Simulation summary

rocksalt gallium mononitride in Fm-3m, no. 225, +2% [001] uniaxial strain, lateral dimensions fixed / r²SCAN0 / calculated E_g (direct): 4.782 eV; vs observed: unstrained GaN (hexagonal, P63mc): band gap 3.4 eV
AgSiAs in R3m, no. 160 / HSE / calculated E_g (direct): 1.914 eV
silver zinc indium oxide AgZn2InO4 in I-42m, no. 121 / HSE / calculated E_g (direct): 1.184 eV
sodium lanthanum indium chloride NaLaIn2Cl6 in R3, no. 146 / DD-PBE0 / calculated E_g (direct): 5.678 eV